Simulation summary

compound & space group & functional & elastic stiffness constant C$_{33}$ [GPa] & elastic stiffness constant C$_{44}$ [GPa] & Hill-averaged Poisson ratio & longitudinal sound velocity v$_l$ (polycrystalline) [km/s] & transverse elastic wave velocity in the polycrystal [km/s] & θ$_D$ from the mean sound velocity [K] \\
\hline
BaAgCuAs$_2$ & P4/nmm, no. 129 & DFT-PBEsol & 117.7 & 53.28 & 0.291 & 4.140 & 2.249 & 272.5 \\